{"compound": "Ta4Mo3Cr", "space_group": "P4/mmm, No. 123", "method": "r²SCAN", "intensity reflection coefficient at 450 nm [%]": 51, "intensity reflection coefficient at 550 nm [%]": 50, "intensity reflection coefficient at 633 nm [%]": 53, "intensity reflection coefficient at 650 nm [%]": 54}
{"compound": "Sc2PdCuAl4", "space_group": "Amm2, No. 38", "method": "r²SCAN", "intensity reflection coefficient at 450 nm [%]": 51, "intensity reflection coefficient at 550 nm [%]": 56, "intensity reflection coefficient at 633 nm [%]": 58, "intensity reflection coefficient at 650 nm [%]": 58}
{"compound": "Pd4Zn3In2", "space_group": "C2/m, No. 12", "method": "r²SCAN", "intensity reflection coefficient at 450 nm [%]": 43, "intensity reflection coefficient at 550 nm [%]": 54, "intensity reflection coefficient at 633 nm [%]": 71, "intensity reflection coefficient at 650 nm [%]": 72}
{"compound": "Cu2Zn8Al", "space_group": "C2/m, No. 12", "method": "r²SCAN", "intensity reflection coefficient at 450 nm [%]": 78, "intensity reflection coefficient at 550 nm [%]": 84, "intensity reflection coefficient at 633 nm [%]": 86, "intensity reflection coefficient at 650 nm [%]": 86}